Task: estimate the GW (G₀W₀@r2SCAN) result for CdMg4Te5 (space group P3m1).
Answer: calculated min. direct gap 2.837 eV